With GGA-PBEsol, we obtain for the band of the C-H stretch of CH2 bonded to C and N (the highest in wavenumber of 3 such; 2 modes per cell) at the reacting site after the step Hf(NEtMe)4 → Hf(NEtMe)3* + NEtMe* on bare β-Si3N4(0001) (1.5 nm² cell) (remark: such values missed their lab check in r2SCAN+rVV10; the product may have lower forms) an intensity-weighted centroid of the harmonic frequencies of 2989 cm⁻¹.
With RPBE at r2SCAN's lattice, we obtain for a defect pair of a native C interstitial and substitutional Si in diamond (C) (charge -2, Cs symmetry, local vibrational mode: the 2nd highest of 2) a harmonic frequency ω of 1633 cm⁻¹.
Calculations on a defect pair of a S atom occupying an O lattice site and a C atom occupying a Si lattice site in alpha-quartz SiO2 (P3221, No. 154) (charge +1, C1 symmetry, local vibrational mode: the highest of 2, mainly a stretch of O-C) with RPBE at r2SCAN's lattice (remark: its lab check passed, but had no case like this) yield a harmonic frequency ω of 1428 cm⁻¹.
With ωB97X-D3(BJ), we obtain for gaseous AsClBr⁺ (singlet, cation of: bromochloroarsenic) a mode 1 harmonic frequency (3 modes sorted low to high) of 163 cm⁻¹, a mode 2 harmonic frequency (3 modes sorted low to high) of 379 cm⁻¹ and a mode 3 harmonic frequency (3 modes sorted low to high) of 508 cm⁻¹.